* orthorhombic AlFe₂Ge [Fmm2]: PET-OMat-S (machine-learned potential) formation enthalpy -0.21 eV per atom
* PbMn2Cl6 [P-31m]: DFT-PBEsol volume 24.7 Å³ per atom
* rhombohedral Ca₂O₆WZn [R3]: RPA@r2SCAN (remark: doubtful: it includes the strain energy of another functional's geometry) formation enthalpy -2.65 eV per atom
* orthorhombic BiIn₄P₂Sb [Pmm2], uniaxial strain ∥ [100]: -1%: DFT-PBEsol (remark: doubtful: the k-mesh, or the interpolation on it, may be too coarse) E_strain 0.768 meV atom⁻¹, σ (uniaxial, tension positive) -0.648 GPa